Simulation summary

## ZnScAlSe3Te in P1, on the lattice of ZnGaAlSe3Te
SCAN results
calculated min. direct gap: 2.154 eV

## Hf<sub>2</sub>GaN (hafnium gallium nitride) in R-3m, rhombohedral
r2SCAN results
volume per atom: 15.4 A^3/atom

## Sc3NiIn2 in P4/mmm
PET-OMat-S (machine-learned potential) results
bulk modulus B<sub>0</sub>: 77 GPa

## RbAsF4 in C2
SevenNet-l3i5+D3(BJ) (machine-learned potential) results
volume per atom: 19.0 A^3/atom

## Rb<sub>2</sub>LaYTe<sub>4</sub> (rubidium lanthanum yttrium telluride) in P2/m, monoclinic
MACE-MPA-0 (machine-learned potential) results
enthalpy of formation: -1.47 eV atom⁻¹

## CdTe in R3m
PBEsol results
lowest zone-centre optic mode frequency (negative when imaginary): 18.38 cm⁻¹

## Ga3Al3B2P8 in R3m
PBEsol results
electron effective mass m*: 0.31 m₀

## Mg3Hg2ZnS6 in P3m1
LDA results
volume per atom: 22.3 A^3/atom

## Ti2CuGe in P4/mmm, +1% biaxial strain in the (001) plane, other dimensions held
HSE06 results
remark: doubtful: differences from other cells or methods may come from unequal k-meshes, smearings or other settings
lowest zone-centre optic mode frequency (negative when imaginary): 120.9 cm⁻¹

## Al3P2As in P3m1
r2SCAN results
volume per atom: 21.2 A^3/atom

## Nb-Co-Rh compound Nb<sub>10</sub>CoRh in C2/m, monoclinic
WC results
average DOS within approximately ±0.4 eV of the Fermi level: 0.915 states/eV per atom

## InGa<sub>3</sub>Al<sub>2</sub>P<sub>6</sub> (indium gallium aluminum phosphide) in Pmm2, orthorhombic
PET-OMAD-S+D3(BJ) (machine-learned potential) results
volume per atom: 20.5 A^3/atom

## Cu2SiS3 in Cmc21, +1.5% biaxial strain in the (010) plane
r2SCAN results
lowest zone-centre optic mode frequency (negative when imaginary): 69.93 cm⁻¹
direction-averaged optical dielectric constant: 7.875
n<sub>avg</sub> (long-wavelength limit, mean over directions): 2.806

## Mg-Y-Au compound MgYAu<sub>2</sub> in Fm-3m, cubic
PET-OMAD-S (machine-learned potential) results
enthalpy of formation: -0.79 eV atom⁻¹

## BeZn<sub>3</sub>S<sub>2</sub>Se<sub>2</sub> in Pm, monoclinic
HSE06 results
enthalpy of formation: -0.90 eV atom⁻¹

## Ta-Au compound Ta<sub>4</sub>Au in I4/m, tetragonal
EAM (force field) results
remark: doubtful: it relaxed to a cell whose proportions differ from the given one's by over 8%; without LO-TO splitting
highest Γ-point phonon frequency: 151 cm⁻¹

## Cd2Mg2SeTe3 in R3m
PBEsol results
remark: without LO-TO splitting
highest Γ-point phonon frequency: 271 cm⁻¹

## LaY<sub>3</sub>Sb<sub>2</sub>Se<sub>2</sub> in Pm, monoclinic
vdW-DF2 results
average DOS within approximately ±0.2 eV of the Fermi level: 0.506 states/eV per atom

## SrAg<sub>2</sub>Se<sub>2</sub> (strontium silver selenide) in P-3m1, trigonal
PBEsol results
hole effective mass m<sub>h</sub>* harmonically averaged over directions: 0.167 m₀
modulus of rigidity (Hill average): 17.18 GPa
polycrystalline Young's modulus (Hill): 46.82 GPa
elastic stiffness constant C<sub>11</sub>: 91.87 GPa
elastic stiffness constant C<sub>12</sub>: 42.81 GPa

## CaFeO<sub>4</sub> (calcium ferrate(VI)) in I-4, tetragonal, in the CaRuO<sub>4</sub> lattice
MS-PBEl results
max. atomic spin moment m<sub>s</sub>: 1.149 μB

## Pb<sub>2</sub>Fe<sub>2</sub>OS<sub>2</sub>F<sub>2</sub> in I4/mmm, tetragonal, at a pressure of 2 GPa
PET-OMat-S (machine-learned potential) results
remark: without LO-TO splitting
highest Γ-point phonon frequency: 539 cm⁻¹

## InGa2Te2 in R3m
LDA results
enthalpy of formation: -0.21 eV atom⁻¹

## SrLaAg<sub>2</sub>Si<sub>2</sub> (strontium lanthanum silver silicide) in P-3m1, trigonal
SevenNet-0 (machine-learned potential) results
lowest zone-centre optic mode frequency (negative when imaginary): 67.55 cm⁻¹

## TaZrSi in Fmmm
PBEsol results
remark: doubtful: it relaxed to a cell whose proportions differ from the given one's by over 8%; without LO-TO splitting
highest Γ-point phonon frequency: 396 cm⁻¹